Task: estimate the r2SCAN result for the Mn-Pd-Pb compound Mn3Pd6Pb (space group C2/m).
Answer: formation energy per atom -0.43 eV atom⁻¹

Q: What does r2SCAN give for cerium tantalum carbide (Ce2Ta2C3) (space group R-3m)?
A: The formation energy per atom is -0.51 eV atom⁻¹.